DFT results

1. Cu on the Al site at the Σ3 (111)[1-10] symmetric tilt grain boundary of CsCl-type NiAl, solute coverage 1.76 atoms/nm²: PBEsol (remark: not checked against measurements; the solute's site lies off the boundary plane) E_seg at the most stable site vs. the same site type in bulk NiAl (negative if bound) 0.00 eV